HSE06 predicts that CaO₂ (calcium dioxide) (C2/c, #15) has a computed minimum direct band gap of 5.81 eV. HSE06 with spin-orbit coupling where it matters, averaged at 300 K, over all directions gives HgZnBe2Te4 (I-4) an average hole effective mass (HSE06) of 0.44 m₀. vdW-DF-cx gives Sc₄Te₃I₂ (P3̄m1, #164) a net magnetic moment μ of 0.00 μB per atom. r2SCAN gives a LiPd₃H₄(201) slab (Pbam, #55) a surface formation energy of 0.78 J m⁻². r2SCAN+rVV10 predicts that Sn2TeSe (P21/m) has a calculated density of 6.18 g/cm3, a formation energy ΔEcp relative to the most competing phases of 19 meV/atom and an atomization energy per atom of 3.40 eV per atom. r2SCAN+rVV10 gives Li₁₇Mg₅Pd₇Ge₇Te₄ (R3m, #160) a bulk modulus B of 57 GPa. HSE06 predicts that NaScSe2 (R-3m) has a computed minimum direct band gap of 3.05 eV, a computed fundamental gap including spin–orbit effects of 2.05 eV, a calculated density of 4.08 g/cm3 and a formation energy ΔEcp relative to the most competing phases of -131 meV/atom. r2SCAN predicts that LuBeAsTe (P3m1, #156) (temperature: 300) has a r2SCAN Boltzmann-transport lattice thermal conductivity κl along the best-conducting direction at 300 K of 9.04 W m⁻¹ K⁻¹, a κL (avg., isotopically pure, 300 K, r2SCAN-BTE) of 8.92 W m⁻¹ K⁻¹, a fractional four-phonon contribution to the inverse lifetime of heat-carrying phonons at 300 K from Boltzmann transport theory at the r2SCAN level of 6.6 %, a Λ50 at 300 K (phonon BTE, r2SCAN) of 70.2 nm, an a-axis lattice thermal conductivity at 300 K (r2SCAN, phonon BTE) of 9.04 W m⁻¹ K⁻¹ and a lattice thermal conductivity along the b axis at 300 K (BTE, r2SCAN) of 9.04 W m⁻¹ K⁻¹.